Calculated properties

Within PET-OMat-S (machine-learned potential), a neutral S vacancy (VS) (next to 1 Bi, 2 In and 1 Zn) in ZnBiInS₄ [Imma, orthorhombic] (28-site supercell, all Δμ = 0 relative to the elemental phases) is found to have a formation energy of 1.44 eV. A sheet of AlPS4 [C2/m] (1 layer) was studied in rVV10, where its calculated band gap equals 1.99 eV. Within r2SCAN+rVV10, Hf-site Ni (NiHf) in 1T-hafnium disulfide (substituted fraction x = 1/9) is found to have a lattice constant a of 3.596 Å, a lattice constant c of 5.898 Å, a mean distance from the doped site to its 6 nearest neighbours of 2.342 Å and a change in volume per atom of -1.622 %. Within r²SCAN, the (100) surface of Ti2Ta2Zn [Fmmm] (6.9 Å film) is found to have a density of states within about 0.2 eV of the Fermi level of 1.300 states/eV per atom. Within GGA-PBEsol, a neutral N interstitial in Hf4O [R-3] (30-atom cell, O-rich) is found to have a formation energy of -3.90 eV. ScFe₆Ge₄(0001) [R3̄m, rhombohedral] (thickness t = 13.1 Å) was studied in GGA-PBEsol (remark: not the ground state), where its calculated band gap equals 0.00 eV. A neutral Au vacancy (next to 6 Au, 4 Cu and 2 Ga) in Au6Cu3Ga2 [P-1] (33-atom cell) was studied in r²SCAN, where its mean outward shift of the defect site's first shell of neighbours equals -0.193 Å and its largest shift of a host atom equals 1.499 Å. SrNiSi₃(100) [I4mm, tetragonal] (thickness t = 8.3 Å) was studied in LDA, where its work function equals 3.95 eV. A two-dimensional structure of Ga₄TeS₃ [Cm, monoclinic] (number of layers: 2) was studied in rVV10 (remark: doubtful), where its electron affinity equals 4.18 eV. S-site Se (SeS) in a sheet of niobium disulfide (substituted fraction x = 1/24) was studied in LDA, where its density of states within about 0.4 eV of the Fermi level equals 0.347 states/eV per atom. Within r²SCAN, a neutral interstitial H atom (Hᵢ) in TaNbC₂ [P1̄, triclinic] (32 atoms per supercell) is found to have a density of states within about 0.4 eV of the Fermi level of 0.301 states/eV per atom. YGaF₆(001) [Fm3̄m, cubic] (thickness t = 12.2 Å) was studied in GGA-PBEsol, where its calculated band gap equals 5.20 eV. Within r2SCAN+rVV10, neutral antisite Na on the In sublattice (NaIn) (site 1 of 2) in NaIn₂BiI₆ [R3, rhombohedral] (30-site supercell, all Δμ = 0 relative to the elemental phases) (remark: doubtful: it includes the strain energy of another functional's geometry) is found to have a formation energy of -1.81 eV. Neutral antisite Pt on the Si sublattice (PtSi) in PtSiSb [Pbca, orthorhombic] (24 atoms per supercell) was studied in r²SCAN, where its mean outward shift of the defect site's first shell of neighbours equals 0.132 Å and its largest shift of a host atom equals 0.265 Å. Neutral antisite In on the Ba sublattice (InBa) in BaPt₄In [F4̄3m, cubic] (24-site supercell, all Δμ = 0 relative to the elemental phases) was studied in HSE (remark: doubtful: it includes the strain energy of another functional's geometry), where its formation energy equals 1.69 eV. Within HSE, KZnP [P-6m2] is found to have a calculated smallest direct gap of 1.601 eV. The (11-20) surface of Cs2LiCrBr6 [P-3m1] (11.2 Å film) was studied in GGA-PBEsol, where its largest spin moment on one atom equals 2.744 μB. Zn-site Rh (RhZn) in zinc metagermanate ilmenite (substituted fraction x = 1/8) was studied in HSE (remark: doubtful: it includes the strain energy of another functional's geometry), where its substitution energy equals 2.95 eV. SnGe14Si [P3m1] was studied in GGA-PBEsol, where its formation energy equals 0.03 eV per atom. A neutral Co vacancy (VCo) in MnCo₂Si [P4/mmm, tetragonal] (32 atoms per supercell) was studied in r²SCAN, where its mean outward shift of the defect site's first shell of neighbours equals -0.031 Å and its largest shift of a host atom equals 0.123 Å. Within GGA-PBEsol, Pd₈Ga₂Ge(010) [Immm, orthorhombic] (thickness t = 10.5 Å) is found to have a surface energy of 1.55 J/m². Within HSE, BaCa₃Pd(101̄0) [P6₃/mmc, hexagonal] (thickness t = 21.1 Å) (remark: doubtful) is found to have a density of states within about 0.2 eV of the Fermi level of 0.750 states/eV per atom. MgNi₆In₅ [C2/m, monoclinic] was studied in HSE, where its calculated band gap equals 0.00 eV. Within GGA-PBEsol, S substituting for O (next to 2 Al and 2 Mg) in MgAl2O4 [Cmcm] (1 in 40) is found to have a substitution energy of 5.80 eV.